Calculated properties

When an In atom (bonded to 4 O; 3.83 Å from the defect) at interstitial H (charge -1; as a hydroxyl; nearest metals Ga at 2.3 Å, Ga at 2.6 Å, Zn at 2.6 Å, Ga at 2.7 Å and In at 2.9 Å) in amorphous phase of In-Ga-Zn-O with 3:2:1 cation stoichiometry is calculated with r2SCAN (remark: such values missed their lab check, which had only other elements; a learned potential made the glass; it may ionize in a larger cell; metals trap two of the electrons, and in HSE06 such forms are almost never as stable as charge +1), the ¹¹⁵In nuclear quadrupole coupling constant (C_Q) is -180 MHz and the quadrupole asymmetry parameter η is 0.09.
We ran r2SCAN on an In atom (bonded to 5 O at 2.04 to 2.25 Å) in amorphous In-Zn-O with In:Zn = 2:1 (defect-free quenched configuration #8) (remark: such values missed their lab check, which had only other elements; a learned potential made the glass) and found that its ¹¹⁵In nuclear quadrupole coupling constant (C_Q) is 217 MHz and its quadrupole asymmetry parameter η is 0.36.
When an In atom (bonded to 5 O; 3.37 Å from the defect) at interstitial H (charge -1; as H on metal; nearest metals Zn at 1.7 Å, Zn at 1.8 Å, Zn at 2.9 Å, Zn at 2.9 Å and In at 3.1 Å) in amorphous phase of In-Ga-Zn-O with 5:1:6 cation stoichiometry is calculated with HSE06 on r2SCAN geometries (remark: such values missed their lab check, which had only other elements; a learned potential made the glass; usually not the lowest form at this charge; the sign means little, as η is near 1), the ¹¹⁵In nuclear quadrupole coupling constant (C_Q) is 202 MHz.
When an In atom (bonded to 6 O at 2.15 to 2.41 Å) in amorphous In-Ga-O with In:Ga = 2:1 (defect-free quenched configuration #8) is calculated with HSE06 on r2SCAN geometries (remark: such values missed their lab check, which had only other elements; a learned potential made the glass), the ¹¹⁵In nuclear quadrupole coupling constant (C_Q) is -153 MHz.